Calculated properties

formula & symmetry & case & functional & remark & equilibrium activation energy of diffusion by Ni vacancies, from its most stable site (Ni-rich) [eV] & equilibrium activation energy of diffusion by Ni vacancies, from its most stable site (Si-rich) [eV] \\
\hline
dinickel silicide & Pnma, no. 62 & Ag dissolved, chemical-potential range limited by precipitation of the pure elements or by vacancies forming spontaneously, without other compounds as competing phases & optB86b-vdW on r²SCAN geometries & the same calculation in r2SCAN missed its lab check & 3.38 & 1.36 \\
Ni3Si & Pm-3m & dissolved Sn, rich limits set by the pure elements or spontaneous vacancies, ignoring other compounds & PBEsol on r²SCAN geometries & the same calculation in r2SCAN missed its lab check; this route is in doubt & 4.72 & 1.72 \\